Computed values

AlLa3 (space group Pm-3m)
functional: DFT-r2SCAN
volume: 31 Å³ per atom

Bi4Sb2Se3 (space group P-3m1)
functional: rev-vdW-DF2
density: 8.01 g/cm³
energy above competing phases: 53 meV/atom

BiCsGeS4 (space group P21/c)
functional: DFT-HSE06
theoretical least direct gap: 2.76 eV

Al2Mg2Se3S2 (space group P-3m1)
functional: r²SCAN+rVV10
density: 3.39 g/cm³
energy above competing phases: 1 meV/atom
cohesive energy: 4.14 eV/atom

Ga3In2P3S3 (space group Cm)
functional: DFT-HSE06
formation energy: -0.5 eV per atom

Ge3As2Te6 (space group R-3m), (0001)-oriented surface
functional: RPBE
adsorption energy of CO by RPBE: -0.01 eV

pyrochlore Zr2Nd2O7, neutral missing O atom (VO)
functional: DFT-r2SCAN
remark: 4f moments left out
change of the net moment by a vacancy: 0.00 μB

Ti4LiN4 (space group I4/m)
functional: DFT-r2SCAN
bulk modulus: 187 GPa

Zr2Cd3 (space group I4/mmm)
functional: DFT-r2SCAN
bulk modulus: 85 GPa

Ca26CdO27 (space group Fm-3m)
functional: r²SCAN0
volume: 14 Å³ per atom

12R-AlNaCs2F6
functional: DFT-r2SCAN
density: 4.37 g/cm³
energy above competing phases: -28 meV/atom
cohesive energy: 4.57 eV/atom

famatinite Cu3SbS4 (space group I-42m)
functional: DFT-PBEsol
bulk modulus: 82 GPa

MoRu4Al3 (space group P4/mmm)
functional: DFT-r2SCAN
formation energy: -0.6 eV per atom

SnGa4Sb2Se (space group I-4)
functional: r²SCAN+rVV10
theoretical band gap: 0.2 eV

ordered Cu2Cd0.5Zn0.5SnS4 (space group P-42m)
functional: DFT-r2SCAN
formation energy: -0.5 eV per atom

Pb2SiSe4 (space group P21/c)
functional: DFT-HSE06
theoretical least direct gap: 2.21 eV
theoretical band gap with spin-orbit coupling: 1.94 eV